First-principles data

Task: estimate the r²SCAN result for vacancy-mediated Ga diffusion in osmium (Os) in P6₃/mmc (on the Os sublattice, in a pair with one Os vacancy).
Answer: net Bader charge of the Ga atom in the transition state 0.59 e, Ga magnetic moment at the saddle point 0 Bohr magnetons, V_rel (saddle point) -1.2 Å³ and shortest Ga-Os interatomic distance at the saddle point 2.45 angstrom

Task: estimate the r²SCAN result for Mg on Ga's site next to a vacancy of Ga in zinc-blende GaP in F-43m (charge -2, atom: Ga with 4 P at 2.35 to 2.66 Å, 3.6 Å from the defect).
Answer: ground-state partial charge on gallium from Bader analysis 0.78 e and change in Ga Bader charge relative to the perfect crystal -0.02 e

Task: estimate the r2SCAN+rVV10 result for one Ga atom on free-standing monolayer 1T-HfSe2 with two Se vacancies, one in each face and as close as they can be (where it lands).
Answer: QB(Ga) -0.25 e, shortest Ga-Se distance 2.63 angstrom and shortest Ga-Hf distance 2.71 angstrom

Task: estimate the r²SCAN result for Ga hopping between interstitial positions in ditungsten nitride (W₂N) in I4₁/amd.
Answer: net Bader charge of the Ga atom in the transition state -0.13 e, Ga magnetic moment at the saddle point 0 Bohr magnetons, V_rel (saddle point) 26.0 Å³, shortest Ga-W interatomic distance at the saddle point 2.22 angstrom and shortest Ga-N interatomic distance at the saddle point 2.58 angstrom

Task: estimate the r²SCAN result for the (Ga_As–Se_As) defect complex in gallium(III) arsenide (GaAs) (in the q = -1 charge state).
Answer: net Bader charge of one gallium atom located 1.5 Å from the centre of the defect 0.47 e, net Bader charge of one gallium atom located 2.0 Å from the centre of the defect -0.05 e, mean Bader charge on 2 Ga atoms at 3.1 Å from the defect centre 0.45 e, mean Bader charge on 2 Ga atoms at 3.2 Å from the defect centre 0.71 e, net Bader charge of one arsenic atom located 3.5 Å from the centre of the defect -0.66 e and net Bader charge of one gallium atom located 4.2 Å from the centre of the defect 0.44 e

Task: estimate the r²SCAN result for Ga on Al's site next to Si on Al's site in α-Al2O3 in R-3c (charge -1, atom: Ga with 6 O at 2.10 to 2.58 Å, part of the defect).
Answer: ground-state partial charge on gallium from Bader analysis 0.81 e

Task: estimate the r²SCAN result for F on N's site next to S on N's site in wurtzite GaN in P63mc (charge +1).
Answer: net Bader charge of one gallium atom located 1.9 Å from the centre of the defect 1.03 e, mean net Bader charge of 2 gallium atoms located 2.6 Å from the center of the defect (algebraically lower of 2 site types there) 1.56 e, mean net Bader charge of 2 gallium atoms located 2.6 Å from the center of the defect (algebraically higher of 2 site types there) 1.67 e, net Bader charge of one nitrogen atom located 2.6 Å from the centre of the defect -1.60 e, net Bader charge of one nitrogen atom located 2.7 Å from the centre of the defect -1.61 e and net Bader charge of one gallium atom located 3.1 Å from the centre of the defect 1.63 e

Task: estimate the r²SCAN result for an extra Ga atom in amorphous SiBCN with 8% H (charge +1, mean over cells) (remark: the glass is a bond-switching model).
Answer: QTAIM charge of Ga at the transition state of migration 0.68 e and host strain energy at the saddle point of the hop 0.14 eV

Task: estimate the r²SCAN result for interstitially incorporated Ga in amorphous MoN (initial guess: largest voids, structure relaxed, mean across sites) (remark: a learned potential made the glass).
Answer: Bader charge of Ga at its equilibrium site 0.69 e, Bader volume of Ga at its equilibrium site 13.1 Å³, magnetic moment on Ga at its relaxed site 0 Bohr magnetons and nearest-neighbour distance from Ga at its equilibrium position 1.98 angstrom

Task: estimate the r²SCAN result for Ga hopping between interstitial positions in tungsten mononitride (WN) in Pm3̄m.
Answer: Bader charge of Ga in the lowest-energy configuration 1.79 e, magnetic moment of the gallium atom in the minimum-energy configuration 0 Bohr magnetons, relaxation volume in the lowest-energy state 8.9 Å³ and shortest Ga–N interatomic distance in the most stable configuration 2.02 angstrom

Q: What does r2SCAN on r2SCAN+rVV10 geometries give for a surface Ga atom (bonded to 3 O, and to N of the adsorbate; level with the adsorbate-free surface's top heavy atom; Ga-O 1.82 to 1.95 Å, Ga-adsorbate N 2.01 Å) beside reacted SiMe2(NMe2)2 (split into C4H12NSi (on Ga and O) and C2H6N (on Ga)) on bare β-Ga₂O₃ (010) surface (adsorbed at a surface density of 0.73 × 10¹⁴ per cm²) (remark: the surface is metastable, as it has a lower form; other products may be lower)?
A: The initial-state Bader charge of Ga (no core hole) is 1.84 e and the final-state partial charge on Ga from Bader analysis, including the charge of the core hole is 2.17 e.

Q: What does r²SCAN give for Ga_C in tungsten semicarbide (W₂C) in P3̄1m (most favorable crystallographically distinct site)?
A: The net Bader charge of gallium is -0.21 e, the local magnetic moment on Ga is 0 Bohr magnetons, the relaxation volume is 12.0 Å³ and the minimum Ga-W distance is 2.34 angstrom.